GaMn8Zr3 (space group P3m1), neutral Zr vacancy (V_Zr) (next to 12 Mn and 4 Zr), 36-atom cell
functional: HSE
DOS within ~0.4 eV of EF: 0.449 states/eV per atom
spin polarisation in the vicinity of the Fermi level: -19.49 %